Crystal; System; Method; Remark; Result
bare TiN(100); reaction WOCl4 → WOCl3* + Cl*, 1.16 nm² cell; RPBE//r2SCAN+rVV10; not checked against measurements; reaction energy (from the separated reactants to the adsorbed products) -2.44 eV
elementary step Ni(CH3)Cl* + H* → NiCl* + CH4* on Al/Ni-terminated NiAl(110); -; RPBE//rev-vdW-DF2; this method puts whole depositions too far uphill; reaction energy (each species adsorbed separately) -0.58 eV
Si(100) 2×1 with both atoms of every dimer bearing one Cl; "etch step (*Si)2SiCl2 → the surface without it + SiCl2(g) (SiCl2 leaving; once the site has reacted with 1 Cl2), 1.18 nm² cell"; RPBE//r2SCAN+rVV10; "r2SCAN+rVV10 missed its lab check on desorption; includes the strain of a crowded layer"; "reaction energy (to the separated products) -0.36 eV; desorption energy of the gaseous product -0.27 eV"
dissociation of cyclic CH(SiI2)CHCHCHCH* into (Cp)* + SiI2* on Co/Si-terminated CoSi(100); -; RPBE//rev-vdW-DF2; "not checked against measurements; a bond is so stretched that an adsorbate may be little more than its pieces"; reaction energy (each species adsorbed separately) -0.16 eV
the reaction SiBrI2* → SiBrI* + I* on Si/Ti-terminated C54-TiSi2(131) (axes a < b < c); -; r2SCAN+rVV10//rev-vdW-DF2; "not checked against measurements; a bond is so stretched that an adsorbate may be little more than its pieces"; reaction energy (each species adsorbed separately) -1.39 eV
otherwise hydrogen-terminated silicon (001)-(2×1) with one tin atom in the nearest equivalent top site not bonded to the reaction site; reaction Cl* + H* → HCl(g) (recombinative desorption) at the two atoms of one dimer (Si-Cl and Si-H), 2.36 nm² cell; rev-vdW-DF2//r2SCAN+rVV10; not checked against measurements; reaction energy (to the separated products) 2.81 eV
splitting of molecularly adsorbed Si2 into 2 Si adatoms on Al/Rh-terminated RhAl(110); -; rev-vdW-DF2; "not checked against measurements; an adsorbate's atoms are at most weakly bonded to each other"; reaction energy (each species adsorbed separately) -0.10 eV
the reaction SiClCH3* → CH3* + SiCl* on Ni-terminated δ-Ni2Si(100) (axes b < a < c); -; r2SCAN+rVV10//rev-vdW-DF2; not checked against measurements; reaction energy (each species adsorbed separately) 0.60 eV
the reaction CH2CHCHC* → CHCHCHC* + H* on Ni(111); -; optB88-vdW//rev-vdW-DF2; not checked against measurements; reaction energy (each species adsorbed separately) 0.10 eV
the reaction CCCC* → 2 C2* on Al-terminated θ-CuAl2(001); -; optB88-vdW//rev-vdW-DF2; not checked against measurements; reaction energy (each species adsorbed separately) -0.06 eV
InN(0001) with co-adsorbed H on surrounding sites; "reaction NH2* + H* → NH* + H2(g) (elimination from an adsorbed fragment; the group's H leaves with the other site's H) at two neighbouring top atoms (In-NH2 and In-H), H on three top atoms in four, 1.30 nm² cell"; RPBE//r2SCAN+rVV10; "not checked against measurements; the surface rearranged as it relaxed"; "reaction energy (to the separated products) 0.92 eV; reaction energy (to the adsorbed products, before desorption) 0.95 eV; desorption energy of the gaseous product -0.03 eV"
the reaction MoO(OH)* + H* → MoO* + H2O* on Si-terminated Mo3Si(110); -; rev-vdW-DF2; this method puts whole depositions too far uphill; reaction energy (each species adsorbed separately) 0.76 eV
bare W(110) slab; "reaction MoCl5 → MoCl4* + Cl* at a full inhibitor layer of trimethoxy(phenyl)silane (bound by SiPh(OMe)3 → SiC9H13O3* + ½ H2; 1.3 per nm²), less one molecule per cell,, 1.48 nm² cell"; r2SCAN+rVV10; "not checked against measurements; other bonds change too"; reaction energy (from the separated reactants to the adsorbed products) -6.88 eV
SiH(CH3)3* → Si(CH3)3* + H* on Mo(110); -; r2SCAN+rVV10//rev-vdW-DF2; not checked against measurements; reaction energy (each species adsorbed separately) -1.64 eV
CHNC(CH3)NC* → CNC(CH3)NC* + H* on Ru(10-15); -; RPBE//rev-vdW-DF2; not checked against measurements; reaction energy (each species adsorbed separately) -0.55 eV
reaction cyclo[CH(O)CHCHCHCH]* → (Cp)* + O* on Rh(111) precovered with 9.9 O per nm²; 1.01 nm² cell; rev-vdW-DF2; "not checked against measurements; the layer rearranges into a higher form than its reference, and a lower one may exist; the search may have missed a lower arrangement of the layer"; reaction energy (each species adsorbed separately) -0.22 eV
elementary step CH2NC* + O* → CHNC* + OH* on Co(0001); -; RPBE//rev-vdW-DF2; not checked against measurements; reaction energy (each species adsorbed separately) 0.57 eV
reaction HCl* → Cl* + H* on Si-terminated TiSi(210) (axes b < c < a); -; rev-vdW-DF2; not checked against measurements; reaction energy (each species adsorbed separately) -1.24 eV
otherwise clean Si(001)-2×1; reaction H* + Cl* → HCl(g) (recombinative desorption) at neighbouring atoms of two dimers in one row (Si-H and Ge-Cl), 2.36 nm² cell; RPBE//r2SCAN+rVV10; "not checked against measurements; a state with two lone dangling bonds may have a lower, spin-polarized form"; reaction energy (to the separated products) 1.37 eV
MoO2Br_ads → MoO2_ads + Br_ads on silicon-terminated tetragonal MoSi2(112); -; rev-vdW-DF2; "this method puts whole depositions too far uphill; the surface itself rearranges"; reaction energy (each species adsorbed separately) -0.18 eV
clean Si(001)-2×1; reaction Ga (adatom) + Si (top layer) → Ga (top layer) + Si (adatom) (an adatom's exchange into the top layer), 2.36 nm² cell; rev-vdW-DF2//r2SCAN+rVV10; "not checked against measurements; a bare dimer is flat rather than buckled in some state"; "reaction energy 0.68 eV; reaction energy (to the product, at the best site found) 0.25 eV"
the reaction SiH3SiH* → SiH3* + SiH* on Ru/Si-terminated CsCl-type RuSi(110); -; rev-vdW-DF2; "not checked against measurements; a bond is so stretched that an adsorbate may be little more than its pieces"; reaction energy (each species adsorbed separately) 0.12 eV
decomposition of chemisorbed or physisorbed CH3NH2 to surface-bound CH3NH and H on Al/Ir-terminated IrAl(110); -; rev-vdW-DF2; not checked against measurements; reaction energy (each species adsorbed separately) -0.14 eV
6-coordinate surface site on α-AlF3(01-12); "ligand transfer F* + BCl3 → Cl* + BFCl2, which hands Cl to a top Al atom (originally bonded to 6 F; already with 2 Cl in place of as many F), 1.92 nm² cell"; r2SCAN+rVV10; "not checked against measurements; a state may be metastable"; reaction energy (from the separated reactants to the separated products, in the surface's lowest form found) 0.73 eV
hydroxylated monoclinic ZrO2 (-111) surface with a bridging OH density of 4.5 nm⁻²; reaction HfCp2Me2 → Hf(C5H5)2Me* + Me* (HfCp2Me2 = bis(cyclopentadienyl)dimethylhafnium), 1.33 nm² cell; r2SCAN+rVV10; not checked against measurements; reaction energy (from the separated reactants to the adsorbed products, with the surface annealed) -1.25 eV
non-crystalline HfO2 with 6.7 surface OH groups per square nanometer; "reaction HfCl4 → HfCl3* + Cl* at a full inhibitor layer of butylamine (bound by BuNH2 + OH* → C4H10N* + H2O; 4.2 per nm²), 1.19 nm² cell"; HSE06-D3(BJ)//r2SCAN+rVV10; "not checked against measurements; one patch of a glass that a learned potential made; other bonds change too"; reaction energy (from the separated reactants to the adsorbed products) -2.33 eV
H-covered Si(001)-2×1, with one C atom as the first atom's partner in its dimer; reaction H* + H* → H2(g) (recombinative desorption) at neighbouring atoms of two dimers in one row (Si-H and Si-H), 2.36 nm² cell; rev-vdW-DF2//r2SCAN+rVV10; not checked against measurements; "reaction energy (to the separated products) 2.31 eV; reaction energy (to the adsorbed products, before desorption) 2.24 eV; desorption energy of the gaseous product 0.07 eV"
the reaction CHOH* → COH* + H* on Si-terminated IrSi(011) (axes b < a < c); -; rev-vdW-DF2; not checked against measurements; reaction energy (each species adsorbed separately) 0.22 eV
Nb(110) with 3.3 Cl per nm² on its terrace; etch step *NbOCl + *Cl → NbOCl2(g) (the Nb is an adatom, and takes Cl from the terrace), 1.23 nm² cell; RPBE//r2SCAN+rVV10; "not checked against measurements; the open-shell product is less sure"; "reaction energy (to the separated products) 3.40 eV; desorption energy of the gaseous product 2.88 eV; desorption energy of the gaseous product (from its lowest adsorbed form found) 3.05 eV"
non-crystalline SiO2 with 4.1 surface OH groups per square nanometer; reaction O-H* + IiPr → O* and (IiPr·H)* (IiPr = 1,3-diisopropylimidazol-2-ylidene), 1.45 nm² cell; rev-vdW-DF2//r2SCAN+rVV10; "not checked against measurements; one patch of a glass that a learned potential made; the reference surface relaxed to a lower form; the slab has a lower form"; reaction energy (from the separated reactants to the adsorbed products) -2.38 eV
carbon-doped oxide (SiCOH) with one CH3 for every three Si (amorphous Si30C10O55H30 model); reaction Si-CH3 + NH3 → Si-NH2 + CH4 of one molecule with one Si-CH3 bond, at one 1.84 Å bond picked for a low transition state, with the attacked Si bonded to 3 O and 1 C, and the leaving C to 3 H and 1 Si at angles of 107°, 113° and 114° to the bond; r2SCAN+rVV10; "this method missed its lab check on reaction energies; the glass is a bond-switching model"; reaction energy (from the free gas and the empty glass, with the by-product removed to the gas, negative if favourable) -0.75 eV
hydroxylated h-La2O3(0001) with 10.0 OH/nm²; "reaction O-H* + O-HfCl3* → (O)2HfCl2* + HCl (later ligand exchange; following O-H* + HfCl4 → O-HfCl3* + HCl; the grafted Hf is bonded to one O and two OH of the surface), 1.20 nm² cell"; ωB97M-V//r2SCAN+rVV10; not checked against measurements; "reaction energy (to the separated products) 2.31 eV; reaction energy (to the separated products, at the best site found) 1.84 eV; reaction energy (to the adsorbed products, before desorption) 1.86 eV; desorption energy of the gaseous product 0.44 eV"